Simulation summary

At the RPBE//rev-vdW-DF2 level, N2H4* → NH2NH* + H* on Ru(10-15) with 2.4 Me-amd per nm² (1.69 nm² cell, Me-amd: N,N'-dimethylacetamidinate) (remark: not checked against measurements) shows a reaction energy (each species adsorbed separately) of 0.29 eV.
At the r²SCAN on HSE06 geometries level, a complex of a N-for-O substitution and a Ga-for-Hf substitution in HZO (HfZrO4) [Pc] (polar orthorhombic phase, Hf and Zr in alternate (001) planes, charge +3, spin 1/2, on the O site with 1 Hf and 2 Zr at a mean 2.11 Å, about C1 symmetry, nucleus: O with 1 Ga at 1.88 Å, 2 Zr at 2.17 to 2.27 Å and 1 Hf at 2.25 Å, 2.83 Å from the atom with the most spin) shows a quadrupole coupling eQVzz/h of ¹⁷O of -2.21 MHz and a net spin on the atom (in its Voronoi cell) of 0.013 electrons.
At the optB88-vdW//rev-vdW-DF2 level, CH3C(CH2)OH adsorbed on the Al-terminated NiAl(100) surface (remark: the same calculation in rev-vdW-DF2 missed its lab check) shows an adsorption energy (negative if bound) of -2.39 eV and a formation energy (against CH4(g), H2O(g) and H2(g)) of 0.93 eV.
According to HSE06 hybrid DFT, C on O's site next to interstitial H in β-Ga2O3 [C2/m] (on the O site with 3 Ga neighbours at a mean 1.91 Å, net spin 0 μB at charge +1 and 1 μB at charge 0, in a metastable form at charge +1) (remark: a lower electronic state was found; one charge is never the lowest (negative U); such energies were too low in their lab check) has a vertical photoionization energy (electron release from charge 0) of 4.03 eV.
At the r²SCAN + one-dimensional multiphonon theory with HSE06 coupling level, an As interstitial in gallium arsenide (GaAs) (total magnetization (μB): 0 for q = +1, 1 for q = 0, metastable minimum for q = 0) (remark: one vibration describes it poorly; such values missed their lab check badly, and real capture can be far faster) shows a direct multiphonon capture cross-section at 300 K (hole capture at charge 0) of 4.7e-17 cm².
According to r2SCAN meta-GGA, polar orthorhombic (Pca21) HfO2 with La on 12.5% of the cation sites and compensating vacancies on 3.12% of the O sites, with the dopants filling adjacent cation planes in turn, normal to the polar phase's b axis (stress-free, Hf28La4O62 cell, lowest unconstrained path found for polarization reversal in 32 formula units) (remark: not checked against measurements) has a switching barrier of 51.6 meV per formula unit.
According to HSE06 ΔSCF on r²SCAN geometries, a metal with a share of the trapped electrons at an O vacancy (charge 0) in amorphous Ga-Zn oxide (Ga:Zn = 2:1) (remark: not checked against measurements; a learned potential made the glass; some sites include a lasting rearrangement of the glass) has a core-level Zn 2p binding-energy shift (relative to its element's mean in the defect-free film, mean over 9 sites where that is Zn) of 0.28 eV, a core-level Zn 2p binding-energy shift (relative to its element's mean in the defect-free film, lowest of 9 sites where that is Zn) of -0.05 eV, a core-level Zn 2p binding-energy shift (relative to its element's mean in the defect-free film, highest of 9 sites where that is Zn) of 0.74 eV and a scatter (1σ) of the core-level Zn 2p binding-energy shift (over 9 sites where that is Zn) of 0.27 eV.
At the HSE06 hybrid DFT level, Zn on B's site beside an adatom of H in free-standing monolayer h-BN shows a most stable charge with Fermi level in mid gap of 0.00 e, a highest stable charge of 0.00 e and a lowest stable charge of -1 e.